DFT results

With r2SCAN, we obtain for the recoil ejection of F from the surface of Si(111) with singly terminated top-layer atoms (5.2 per nm² carrying F instead of Cl, any others keeping Cl) (F atom 0.45 Å below the topmost atom, with 1 F-Si bond to the surface, recoil along the outward surface normal, 1.15 nm² cell, 0 K) (remark: on a coarse k-mesh that may miss the band edges) a calculated initial band gap of the slab (before the kick) of 1.35 eV. With r2SCAN, we obtain for the recoil ejection of O from the surface of rearranged form of amorphous SiO2 with OH (1.45 nm² slab at 0 K, O launched along the outward normal from 1.59 Å below the top atom, 2 bonds to substrate Si) (remark: a learned potential made the glass; on a coarse k-mesh that may miss the band edges) a calculated initial band gap of the slab (before the kick) of 6.51 eV.